First-principles data

Fe6GaSi (space group P4/mmm, no. 123), Al-on-Ga substitution, 1/4 substitution by PBEsol -> ΔE_sub -0.3 eV